PBEsol run on hcp-Ru STGB (10-12)[1-210] with Y solute, one impurity atom per 0.69 nm² (remark: the same calculation in r2SCAN missed its lab check) finished: E_seg at the most favorable segregation site, relative to a substitutional site in bulk Ru (negative if bound) = -1.52 eV